ReMo2TiS8 (P3m1, no. 156), +3% biaxial strain in the (0001) plane by WC → total magnetic moment per atom 0.00 μB/atom
NiPtCoMn (Pmmm, no. 47), +4.5% biaxial strain in the (001) plane, other dimensions held by DFT (r2SCAN) → total magnetic moment per atom 1.76 μB/atom
Pt8CoFe3 (P2/m, no. 10), on the lattice of Fe3CoNi8 by DFT (LDA) (remark: doubtful) → total magnetic moment per atom 0.16 μB/atom
MnHfSr2O6 (P4/mmm, no. 123), -1.2% biaxial strain in the (001) plane by RPBE (remark: not the ground state) → total magnetic moment per atom 0.30 μB/atom
Cr2IBr5, 2D sheet, -1% biaxial strain in its plane by DFT-PBE → total magnetic moment per atom 0.75 μB/atom
CrMo2C2 (P4/mbm, no. 127) by DFT-PBE → total magnetic moment per atom 0.00 μB/atom
Ni3LiNa2O6 (P-1, no. 2), -4.5% biaxial strain in the (010) plane by RPBE → total magnetic moment per atom 0.25 μB/atom
karelianite (vanadium(III) oxide), on the lattice of Cr2O3 by DFT (LDA) → total magnetic moment per atom 0.00 μB/atom
RuTaO4 (P2_1/c, no. 14) by DFT-PBE → total magnetic moment per atom 0.14 μB/atom
Co4YLaP4 (C2/m, no. 12) by DFT-PBE → total magnetic moment per atom 0.30 μB/atom
NiSrC2O6 (R-3m, no. 166) by DFT (r2SCAN) → total magnetic moment per atom 0.00 μB/atom
GeFe2O4 (Fd-3m) by DFT-PBE → total magnetic moment per atom 1.14 μB/atom
VLiI2F (P2/m) by DFT (LDA) → total magnetic moment per atom 0.00 μB/atom
Mn3Pt3Fe2 (P-4m2, no. 115) by DFT-PBE (remark: not the ground state) → total magnetic moment per atom 2.17 μB/atom
Mn2Cu2AsSb (P4mm, no. 99), +2.4% uniaxial strain along [001] by DFT (r2SCAN) (remark: not the ground state) → total magnetic moment per atom 1.31 μB/atom
BiInAu2Co (P3m1, no. 156) by DFT-PBE → total magnetic moment per atom 0.35 μB/atom